Simulation summary

With DFT-r2SCAN, we obtain for monoclinic Cu5ScS4 (#6) a ΔEf of -0.68 eV per atom.
Calculations on monoclinic RbGeICl2 (#8) with DFT-r2SCAN yield a cell volume per atom of 37.2 Å³/atom.
With DFT-PBE, we obtain for Gd2CS (P63/mmc) a cell volume per atom of 20.0 Å³/atom.
With r2SCAN+U, we obtain for orthorhombic Cr3F8 (#65) a ρ_calc of 2.84 g/cm^3 and an energy relative to the most stable decomposition products of 51 meV/atom.
Calculations on tetragonal SrEuOs4P4 (#123) with DFT-r2SCAN yield a largest atom-resolved magnetic moment of 6.79 μ_B, a μ0M of 0.44 T, a magnitude of the spin polarization at the Fermi level of 14 % and an energy gain of the FM state over the most stable alternative spin configuration of 2 meV per magnetic atom.
With DFT-PBE, we obtain for ZrTa7WS (P4/nmm) (no spin) a ΔEf of -0.29 eV per atom.
With DFT-r2SCAN, we obtain for monoclinic Cu2O(SeO4) (#15) a ρ_calc of 5.14 g/cm^3, an energy relative to the most stable decomposition products of 67 meV/atom and an atomisation energy per atom of 3.71 eV per atom.
Calculations on tetragonal AgIn5Se8 (#111) with DFT-r2SCAN yield a ρ_calc of 5.35 g/cm^3, an energy relative to the most stable decomposition products of 1 meV/atom and an atomisation energy per atom of 3.15 eV per atom.